Computed values

When NbCrAl (space group Amm2) is calculated with r2SCAN, the total magnetic moment per atom is 0.0 μB per atom.